Calculations on H adatom on Ru(10-15) with a preadsorbed N,N′-dimethylacetamidinate coverage of 2.4 nm⁻² (1.69 nm² cell, Me-amd: N,N'-dimethylacetamidinate) with RPBE//rev-vdW-DF2 (remark: the same calculation in rev-vdW-DF2 missed its lab check on clean surfaces) yield a ΔEf (vs. H2(g)) of -0.41 eV.

Calculations on Ca on Hf's site next to Si on Hf's site in monoclinic HfO2 [P21/c] (charge -2, atom: Si with 4 O at 1.62 to 1.72 Å, part of the defect) with r2SCAN ΔSCF (remark: such values missed their lab check; the frozen core may make Si's shifts 10 to 20% too large) yield a Si 2p core-level shift with respect to Si_Hf in the 0 charge state of -0.69 eV, an initial-state term of ΔEB(Si 2p) (reference: Si on the Hf site, defect charge 0) of -0.74 eV and a final-state relaxation contribution to the Si 2p BE shift (reference: Si on the Hf sublattice at charge 0) of 0.05 eV.

Calculations on O3 on O/Rh(211) at an O precoverage of 7.5 atoms/nm² (lateral cell area: 1.07 nm²) with rev-vdW-DF2 (remark: a stray imaginary mode, so a lower structure may lie near; an adsorbed state may be short-lived; it may split as it lands) yield a q_Bader(ads) of -0.89 e, an adsorbate-induced work function change of 0.42 eV and a highest unscaled harmonic adsorbate frequency ω_max of 710 cm-1.

With DFT-HSE06, we obtain for Te on As's site next to interstitial H in zinc-blende GaAs [F-43m] (in its lowest form at each charge) (remark: the pair may not be bound) a Fermi level above EV at which the stable charge state changes between +2 and 0, for a hydrostatic volume change of -1.5% of 0.301 eV, a Fermi level above EV at which the stable charge state changes between +2 and 0, for a hydrostatic volume change of +1.5% of 0.386 eV, a (+2/0) transition level above the valence band maximum under -2% biaxial (001) in-plane strain, for the lowest-energy orientation of 0.215 eV, a (+2/0) transition level above the valence band maximum under +2% biaxial (001) in-plane strain, for the lowest-energy orientation of 0.280 eV, a thermodynamic transition level (+2/0) relative to the valence band maximum, uniaxial stress along [110] giving -1% strain, energetically preferred orientation of 0.274 eV and a thermodynamic transition level (+2/0) relative to the valence band maximum, uniaxial stress along [110] giving +1% strain, energetically preferred orientation of 0.335 eV.